Compound	Case	Theory	Remark	ZPE-uncorrected electronic energy of the Zr–O scission saddle point relative to the separated-reactant limit [kJ mol⁻¹]
Zr–O bond cleavage in ZrF₃-OZr(OH)₃ (a cluster model of ZrO₂) by OH⁻ in aqueous solution	hydrolytic pathway, 1 M etchant, 3 added explicit waters	ωB97M-V/SMD//B3LYP-D4	this method missed its lab check; includes the metal's uptake of water; the metal may hold too few waters; forms with a further bridge, which can be much lower, were left out	-187.3